Q: What does Meep, on r2SCAN with the gap of HSE06 give for HfTiO4 [P21]?
A: The efficiency of a flat lens's zone at 365 nm is 86 %.

Q: What does Meep, on r2SCAN with the gap of HSE06 give for M'-YTaO4 [P2/c]?
A: The efficiency of a flat lens's zone at 365 nm is 64 %.